Crystal  Case  Method  Remark  I 3d5/2 BE shift (after adding the work function of the surface without adsorbates, reference: I attached to Si in SiI4 vapor) [eV]
bare CoSi2(111), ending in a Si-Co-Si trilayer  I atom (bonded to Si and Co of the surface; one of 2 alike) of reacted SiI4 (split into I2Si (on Co and Si) and 2 × I (on Co and Si)), coverage 0.91 per nm²  RPBE ΔSCF on r2SCAN+rVV10 geometries  not checked against measurements; other products may be lower  -1.79